amorphous oxide with a metal composition of In:Ga:Zn = 10:1:1, O atom (bonded to 3 In; 3.65 Å from the defect) at an O vacancy with one H 2.6 Å away (charge -1; as H on metal; the missing O was bonded to 3 In; the metals nearest to the vacant site are In at 1.9 Å, In at 2.2 Å, In at 2.3 Å, In at 2.9 Å and Zn at 3.2 Å) by LAK on r2SCAN geometries (remark: such values missed their lab check; a learned potential made the glass; it may ionize in a larger cell; metals trap two of the electrons, and in HSE06 such forms are almost never as stable as charge +1) => C_Q(¹⁷O) 3.25 MHz
amorphous indium zinc oxide with an atomic In:Zn ratio of 1:2, O atom (bonded to 1 In and 3 Zn; 3.38 Å from the defect) at interstitial H (charge -1; as H on metal; nearest metals Zn at 1.8 Å, In at 2.0 Å, In at 2.1 Å, Zn at 2.9 Å and Zn at 2.9 Å) by LAK on r2SCAN geometries (remark: such values missed their lab check; a learned potential made the glass; usually not the lowest form at this charge; includes a lasting rearrangement of the glass) => C_Q(¹⁷O) -2.76 MHz
amorphous In-Ga-Zn oxide (In:Ga:Zn = 2:3:1), O atom (bonded to 2 In and 1 Ga at 1.86 to 2.11 Å), defect-free, quenched sample 6 by LAK on r2SCAN geometries (remark: such values missed their lab check; a learned potential made the glass) => C_Q(¹⁷O) 4.38 MHz
amorphous In-Ga-Zn oxide (In:Ga:Zn = 3:1:1), O atom (bonded to 3 In and 1 Zn; 2.97 Å from the defect) at an O vacancy holding two H (charge +2; as one H on metal and a hydroxyl; the missing O was bonded to 2 In and 1 Ga; nearest metals Ga at 1.7 Å, In at 2.3 Å, In at 2.9 Å, In at 3.3 Å and Zn at 3.4 Å) by r²SCAN (remark: such values missed their lab check; a learned potential made the glass; includes a lasting rearrangement of the glass) => C_Q(¹⁷O) -4.13 MHz, quadrupolar asymmetry parameter ηQ 0.73
amorphous Ga2O3, O atom (bonded to 3 Ga; 3.29 Å from the defect) at an O vacancy holding one H (charge -1; as H on metal; the missing O was bonded to 3 Ga; nearest metals Ga at 1.4 Å, Ga at 1.7 Å, Ga at 2.1 Å, Ga at 3.1 Å and Ga at 3.5 Å) by LAK on r2SCAN geometries (remark: such values missed their lab check; a learned potential made the glass; metals trap two of the electrons) => C_Q(¹⁷O) 4.77 MHz
amorphous indium zinc oxide with an atomic In:Zn ratio of 1:5, O atom (bonded to 1 In and 3 Zn; 3.77 Å from the defect) at interstitial H (charge -1; as a hydroxyl; nearest metals Zn at 2.3 Å, Zn at 2.3 Å, Zn at 2.5 Å, Zn at 2.5 Å and In at 2.6 Å) by r²SCAN (remark: such values missed their lab check; a learned potential made the glass; it may ionize in a larger cell; metals trap two of the electrons, and in HSE06 such forms are almost never as stable as charge +1) => C_Q(¹⁷O) -1.14 MHz, quadrupolar asymmetry parameter ηQ 0.69
amorphous oxide with a metal composition of In:Ga:Zn = 1:2:1, O atom (bonded to 3 In and 1 Ga; to 2 In and 1 Ga without the defect; 2.67 Å from the defect) at an O vacancy with one H 3.9 Å away (charge -1; as H on metal; the missing O was bonded to 1 In and 2 Ga; the metals nearest to the vacant site are In at 1.4 Å, Ga at 1.7 Å, Zn at 2.2 Å, Ga at 2.8 Å and Zn at 3.6 Å) by HSE06 on r2SCAN geometries (remark: such values missed their lab check; a learned potential made the glass; metals trap two of the electrons, and in HSE06 such forms are almost never as stable as charge +1; the sign means little, as η is near 1) => C_Q(¹⁷O) 2.26 MHz
amorphous Ga-Zn oxide (Ga:Zn = 2:1), O atom (bonded to 2 Ga and 2 Zn; 2.67 Å from the defect) at interstitial H (charge -1; as H on metal; nearest metals Ga at 1.6 Å, Zn at 1.9 Å, Ga at 3.0 Å, Ga at 3.3 Å and Ga at 3.6 Å) by LAK on r2SCAN geometries (remark: such values missed their lab check; a learned potential made the glass; usually not the lowest form at this charge; includes a lasting rearrangement of the glass) => C_Q(¹⁷O) 3.65 MHz